Compound & Symmetry & Case & Functional & e-ph coupling constant & Electron mean free path λ (300 K) [nm] \\
\hline
Ti$_2$HfCN$_2$ & Imm2 & - & r²SCAN & 0.549 & 5.198 \\
Ta$_3$Al$_2$Si$_4$ & C2 & constrained to the Mo$_3$Al$_2$Si$_4$ lattice & r²SCAN & 0.131 & 32.03 \\
Zr$_4$N$_3$ & Cmmm & constrained to the Ti$_4$N$_3$ lattice & GGA-PBEsol & 0.434 & 8.595 \\
TiAl$_3$ & Pmmm & - & r²SCAN & 0.303 & 8.638 \\